DFT results

formula	symmetry	case	functional	result
W2Fe3Si	P63/mmc	Hf substituting for W, 25% Hf	rev-vdW-DF2	density of states within about 0.4 eV of the Fermi energy 1.101 states/eV per atom; electron spin polarization in an energy window around EF -23.38 %; total magnetization of the cell 7.525 μB; largest on-site spin moment 1.367 μB
Pd2CaGeSi	P4/nmm, no. 129	-	optB88-vdW	density of states within about 0.4 eV of the Fermi energy 0.508 states/eV per atom